RhPt$_{2}$Cu (Cmmm) / DFT (r2SCAN) / elastic constant (C11) 418 GPa / elastic constant (C12) 200 GPa / elastic constant (C13) 131 GPa / elastic constant (C22) 342 GPa / elastic constant (C23) 185 GPa / elastic constant (C33) 455 GPa